Calculated properties

* TaMnSe5 (P21/m), +1.5% uniaxial strain along [010]: PBEsol+DMFT (remark: not the ground state) largest screened d-shell local moment in the paramagnetic phase 3.690 Bohr magnetons, instantaneous d-shell moment (maximum over sites) 3.841 Bohr magnetons